Measurements on Gd2CuO4 (I4/mmm) find a = 3.89, c = 11.85 Å (tetragonal). When gadolinium cuprate (Gd2CuO4) (I4/mmm) is calculated with LDA, the lattice parameter a is 3.819 Å, the unit-cell edge length c is 11.66 Å, the mass per unit volume is 8.629 g/cm3 and the average nearest-neighbor distance ⟨dNN⟩ is 2.100 Å.
We ran PBE on an atomically thin sheet of germanium monoselenide (GeSe) and found that its lattice parameter a is 3.975 Å, its length of lattice vector b is 4.266 Å, its average nearest-neighbor distance ⟨dNN⟩ is 2.539 Å and its separation of the outermost nuclei along the surface normal is 2.607 Å.
We ran PBE+U on Co7O12Sn (R-3) and found that its lattice parameter a is 10.11 Å and its unit-cell edge length c is 6.224 Å.
When CdMgTe4Zn2 (Pm) (ε_biax = -0.75% in the (001) plane) is calculated with PBE, the lattice parameter a is 6.314 Å, the length of lattice vector b is 4.460 Å, the unit-cell edge length c is 9.098 Å, the mass per unit volume is 5.043 g/cm3, the average nearest-neighbor distance ⟨dNN⟩ is 2.708 Å and the shortest Zn–neighbor distance in the first coordination shell is 2.672 Å.